Computed values

PBEsol run on NaNiO2 [P2/c] finished: average Ni-site bond length (4 nearest neighbors) = 1.870 Å
r2SCAN+rVV10 run on NiSnSe3 [C2/m] finished: average Ni-site bond length (4 nearest neighbors) = 2.353 Å
r²SCAN run on Zr₄Ni₄Si₃Ge [No. 6] finished: average Ni-site bond length (4 nearest neighbors) = 2.413 Å